HISS run on one added water molecule (whole or as two hydroxyls) in amorphous Ga2O3, at a site beside a void where it rests at charge 0 as two hydroxyls, with O bonded to Ga at 1.89 Å, Ga at 2.10 Å, and O bonded to Ga at 1.87 Å, Ga at 1.90 Å (remark: a learned potential made the glass; not checked against measurements, and a related check on crystals missed; one site in one model; includes a lasting rearrangement of the glass) finished: E_2OH − E_molecule = -0.85 eV
DD-PBE0 run on H2O impurity (one molecule, intact or as two OH) in amorphous 1:4:1 In-Ga-Zn oxide, at a site beside a void where it rests at charge 0 as two hydroxyls, with O bonded to Zn at 2.01 Å, Zn at 2.08 Å, In at 2.17 Å, and O bonded to Ga at 1.98 Å, Ga at 1.98 Å (remark: a learned potential made the glass; not checked against measurements, and a related check on crystals missed; one site in one model) finished: E_2OH − E_molecule = -0.14 eV